Calculated properties

orthorhombic chromium titanium oxide (Cr₂TiO₅) (Cmcm) was studied in HSE06, where its V/N equals 10.9 Å3/atom.